First-principles data

At the rVV10 level, V4ZnAlN2 (space group P-6m2) shows an atomic volume of 11.9 A^3/atom.